Computed values

When an O atom (bonded to 1 In and 2 Ga at 1.83 to 2.22 Å) in low-density amorphous InGaZnO$_4$ (4.75 g/cm³) (defect-free, quenched sample 7) is calculated with r²SCAN (remark: such values missed their lab check; a learned potential made the glass), the quadrupole coupling C_Q of ¹⁷O is 3.81 MHz and the field-gradient asymmetry η is 0.63.

We ran transition-state theory on optB88-vdW//r2SCAN+rVV10 (no better than guessing on published processes) on the initial uptake of bis(ethylcyclopentadienyl)ruthenium after the inhibitor butylphosphonic acid (100 Pa; a layer with a one-molecule gap in each cell wherever it stays, which leaves SiOCH with none) on OH-terminated Cu$_2$O(100) (5.6 bridging groups per nm², a model for native Cu oxide) relative to methyl-terminated amorphous SiO$_2$ (2.8 Si-CH$_3$ and 1.4 OH per nm², a model for SiOCH) (precursor at 10 Pa) (remark: r2SCAN+rVV10 missed its lab check on sticking probabilities; first steps on ideal surfaces, not a film's selectivity; one patch of a glass that a learned potential made; the limits are for a further step that takes 1 s or no time; the slab may have a lower form; this approach missed its lab check on selectivity; uptake on SiOCH may be too high; uptake on oxidised Cu is rough) and found that its lower limit of log10 of the uptake rate on oxidised Cu over that on SiOCH (150 °C) is -20.0 and its upper limit of log10 of the uptake rate on oxidised Cu over that on SiOCH (150 °C) is -16.3.

We ran r²SCAN on O on F's site next to interstitial H in CaF2 (Fm-3m) (charge 0, C3v symmetry, local vibrational mode: the 2nd highest of 2, a bend or wag of H across its bond to O, 2-fold degenerate) and found that its share of the mode's kinetic energy (on the defect's H) is 0.95.

When the reaction O-H* + TiI4 → O-TiI3* + HI (first ligand exchange) on (101) surface of α-cristobalite SiO$_2$ with 4.9 Q³ silanols per nm² (1.63 nm² cell) is calculated with r2SCAN+rVV10 (remark: not checked against measurements), the adsorption energy before reaction (negative if bound) is -0.72 eV, the reaction energy (from the separated reactants to the separated products) is -0.31 eV, the reaction energy (from the separated reactants to the separated products, at the best site found) is -0.40 eV, the reaction energy (from the separated reactants to the adsorbed products, before desorption) is -0.74 eV and the desorption energy of the gaseous product is 0.43 eV.

We ran scalar-relativistic r2SCAN on an isolated pair of neutral Mg and Au atoms (lowest electronic state found, head-on collision, by centre-of-mass energy) (remark: not checked against measurements) and found that its distance of closest approach (at 1 eV) is 1.835 Å, its distance of closest approach (at 3 eV) is 1.731 Å, its distance of closest approach (at 10 eV) is 1.536 Å, its distance of closest approach (at 30 eV) is 1.305 Å, its distance of closest approach (at 100 eV) is 1.035 Å and its distance of closest approach (at 300 eV) is 0.789 Å.

When a surface Y atom (bonded to 5 O; 1.4 Å below the adsorbate-free surface's top heavy atom) beside the adsorbed product of the step O-H* + HfCl4 → O-HfCl3* + HCl on hydroxylated bixbyite Y$_2$O$_3$(111) surface with 3.1 bridging OH groups per nm² (coverage 0.52 per nm²) is calculated with r2SCAN on r2SCAN+rVV10 geometries (remark: the product may have lower forms), the Bader charge of Y (ground state) is 2.20 e and the Bader charge of Y (with the core hole, counting its charge) is 2.50 e.

When Mg substituting for Si ($\mathrm{Mg_{Si}}$) in 3C-silicon carbide (F$\bar{4}$3m) (charge -2, no free-carrier scattering, 1e20 defects/cm³) is calculated with HSE06 (partly with r2SCAN force constants) + T-matrix and Boltzmann transport (remark: the same calculation in r2SCAN missed its lab check on dopants that give free carriers; the defect's scattering is probably a little low), the mean phonon-defect scattering rate from the force-constant change alone (2 THz) is 0.069 ns⁻¹, the mean phonon-defect scattering rate from the force-constant change alone (3 THz) is 0.35 ns⁻¹, the mean phonon-defect scattering rate from the force-constant change alone (4 THz) is 1.3 ns⁻¹, the mean phonon-defect scattering rate from the force-constant change alone (6 THz) is 19 ns⁻¹, the mean phonon-defect scattering rate from the force-constant change alone (8 THz) is 130 ns⁻¹ and the mean phonon-defect scattering rate from the force-constant change alone (12 THz) is 62 ns⁻¹.

We ran r²SCAN on an In atom (bonded to 5 O; 3.07 Å from the defect) at an O vacancy holding one H (charge +1; as H on metal; the missing O was bonded to 3 In and 1 Ga; nearest metals In at 2.2 Å, In at 2.2 Å, In at 2.3 Å, Ga at 2.4 Å and In at 3.1 Å) in amorphous multicomponent oxide with In, Ga and Zn cations in a mole ratio of 4:1:1 (remark: such values missed their lab check, which had only other elements; a learned potential made the glass) and found that its quadrupole coupling C_Q of ¹¹⁵In is -79 MHz and its field-gradient asymmetry η is 0.26.